Within PBEsol, Ba2Cu3S5 (barium copper sulfide) (Cmmm, No. 65) (+1% biaxial strain in the (001) plane) is found to have a volume of 23.3 Å³/atom.